First-principles data

## Hf3As2S3 (space group P-62m), neutral As vacancy (V_As), calculated in a cell of 24 atoms
DFT (PBE) results
mean radial displacement of the defect's first coordination shell (positive outward): 0.227 Å
largest atomic shift in the host crystal: 0.336 Å

## GaBNSb (space group R3m), neutral B vacancy (V_B), calculated in a cell of 28 atoms
rev-vdW-DF2 results
mean radial displacement of the defect's first coordination shell (positive outward): 0.136 Å
largest atomic shift in the host crystal: 0.189 Å